First-principles data

crystal	symmetry	system	functional	remark	relative energy vs. the P4/mmm ordering with 11% heteroatomic pairs [meV/atom]
tetragonal CoNiGa2	P4/mmm, #123	P4/mmm-ordered, unlike-pair fraction 33%	vdW-DF	doubtful: it includes the strain energy of another functional's geometry	7.805